According to r²SCAN, an O atom (bonded to 2 In and 2 Ga; 3.63 Å from the defect) at an O vacancy (charge +2; the missing O was bonded to 3 In; nearest metals In at 1.8 Å, In at 2.1 Å, In at 2.5 Å, In at 3.3 Å and Ga at 3.3 Å) in amorphous In-Ga-O with In:Ga = 2:1 (remark: such values missed their lab check; a learned potential made the glass; includes a lasting rearrangement of the glass) has a quadrupole coupling C_Q of ¹⁷O of -3.45 MHz and a field-gradient asymmetry η of 0.37. According to r²SCAN, an O atom (of a hydroxyl; neighbours Ga at 1.88 Å (which has 5 O), In at 2.59 Å (6 O); H at 0.968 Å; 0.97 Å from the defect) at interstitial H (charge +1; as a hydroxyl; nearest metals Ga at 2.4 Å, Zn at 2.6 Å, In at 3.0 Å, Ga at 3.1 Å and Zn at 3.3 Å) in amorphous phase of In-Ga-Zn-O with 1:3:2 cation stoichiometry (remark: such values missed their lab check; a learned potential made the glass; the sign means little, as η is near 1) has a quadrupole coupling C_Q of ¹⁷O of 7.32 MHz and a field-gradient asymmetry η of 0.86. According to LAK on r²SCAN geometries, an O atom (bonded to 4 Zn; 3.56 Å from the defect) at an O vacancy (charge 0; the missing O was bonded to 2 In and 2 Zn; nearest metals In at 1.5 Å, Zn at 2.0 Å, In at 2.5 Å, Zn at 2.5 Å and Zn at 3.3 Å) in amorphous In-Zn-O with In:Zn = 1:5 (remark: such values missed their lab check; a learned potential made the glass; includes a lasting rearrangement of the glass) has a quadrupole coupling C_Q of ¹⁷O of 3.09 MHz. At the r²SCAN level, an O atom (bonded to 3 Ga; 3.17 Å from the defect) at an O vacancy with one H 2.3 Å away (charge -1; as H on metal; the missing O was bonded to 2 Ga and 1 Zn; the metals nearest to the vacant site are Zn at 1.2 Å, Ga at 1.7 Å, Ga at 2.5 Å, Ga at 3.0 Å and Ga at 3.1 Å) in amorphous Ga-Zn-O with Ga:Zn = 2:1 (remark: such values missed their lab check; a learned potential made the glass; metals trap two of the electrons) shows a quadrupole coupling C_Q of ¹⁷O of 5.24 MHz and a field-gradient asymmetry η of 0.27. At the r²SCAN level, an O atom (bonded to 4 Zn; 3.17 Å from the defect) at an O vacancy (charge 0; the missing O was bonded to 1 Ga and 3 Zn; nearest metals Ga at 1.4 Å, Zn at 1.7 Å, Zn at 2.0 Å, Zn at 2.3 Å and Zn at 3.4 Å) in amorphous Ga-Zn oxide (Ga:Zn = 1:5) (remark: such values missed their lab check; a learned potential made the glass) shows a quadrupole coupling C_Q of ¹⁷O of 2.47 MHz and a field-gradient asymmetry η of 0.65. At the r²SCAN level, an O atom (bonded to 2 In and 2 Zn; 3.47 Å from the defect) at an O vacancy (charge 0; the missing O was bonded to 3 Zn; nearest metals Zn at 1.5 Å, Zn at 1.7 Å, Zn at 1.7 Å, Zn at 2.9 Å and Zn at 3.2 Å) in amorphous In-Zn-O with In:Zn = 1:2 (remark: such values missed their lab check; a learned potential made the glass; the sign means little, as η is near 1) shows a quadrupole coupling C_Q of ¹⁷O of -2.97 MHz and a field-gradient asymmetry η of 0.90. At the r²SCAN level, an O atom (bonded to 3 Ga at 1.82 to 1.96 Å) in glassy Ga2O3 (defect-free, melt-quenched sample 8) (remark: such values missed their lab check; a learned potential made the glass) shows a quadrupole coupling C_Q of ¹⁷O of 4.87 MHz and a field-gradient asymmetry η of 0.69. At the HSE06 on r²SCAN geometries level, an O atom (bonded to 2 In and 1 Ga; 3.00 Å from the defect) at an O vacancy holding one H (charge -1; as H on metal; the missing O was bonded to 2 In and 1 Ga; nearest metals Ga at 1.9 Å, In at 2.3 Å, In at 2.5 Å, In at 3.6 Å and Ga at 3.7 Å) in amorphous In-Ga oxide (In:Ga = 1:1) (remark: such values missed their lab check; a learned potential made the glass; it may ionize in a larger cell; metals trap two of the electrons, and in HSE06 such forms are almost never as stable as charge +1) shows a quadrupole coupling C_Q of ¹⁷O of 3.97 MHz. According to LAK on r²SCAN geometries, an O atom (bonded to 1 In and 2 Ga; 2.62 Å from the defect) at interstitial H (charge -1; as H on metal; nearest metals In at 1.8 Å, In at 2.0 Å, Ga at 2.7 Å, Ga at 2.9 Å and Ga at 3.0 Å) in amorphous In-Ga-O with In:Ga = 1:2 (remark: such values missed their lab check; a learned potential made the glass; usually not the lowest form at this charge) has a quadrupole coupling C_Q of ¹⁷O of 4.10 MHz. At the r²SCAN level, an O atom (bonded to 4 In; 3.26 Å from the defect) at interstitial H (charge -1; as a hydroxyl; nearest metals In at 2.6 Å, Ga at 2.6 Å, In at 2.6 Å, In at 2.6 Å and Ga at 2.9 Å) in amorphous phase of In-Ga-Zn-O with 3:2:1 cation stoichiometry (remark: such values missed their lab check; a learned potential made the glass; it may ionize in a larger cell; metals trap two of the electrons, and in HSE06 such forms are almost never as stable as charge +1) shows a quadrupole coupling C_Q of ¹⁷O of -1.53 MHz and a field-gradient asymmetry η of 0.87. At the r²SCAN level, an O atom (bonded to 2 In and 1 Ga; 2.47 Å from the defect) at an O vacancy with one H 2.5 Å away (charge -1; as H on metal; the missing O was bonded to 3 In; the metals nearest to the vacant site are In at 1.9 Å, In at 2.2 Å, In at 2.4 Å, In at 2.5 Å and Ga at 3.6 Å) in amorphous phase of In-Ga-Zn-O with 5:1:6 cation stoichiometry (remark: such values missed their lab check; a learned potential made the glass; it may ionize in a larger cell; metals trap two of the electrons, and in HSE06 such forms are almost never as stable as charge +1; includes a lasting rearrangement of the glass) shows a quadrupole coupling C_Q of ¹⁷O of 5.18 MHz and a field-gradient asymmetry η of 0.37. At the r²SCAN level, an O atom (bonded to 1 In and 2 Ga at 1.79 to 2.12 Å) in amorphous In-Ga-O with In:Ga = 1:5 (defect-free, melt-quenched sample 4) (remark: such values missed their lab check; a learned potential made the glass) shows a quadrupole coupling C_Q of ¹⁷O of 5.28 MHz and a field-gradient asymmetry η of 0.41.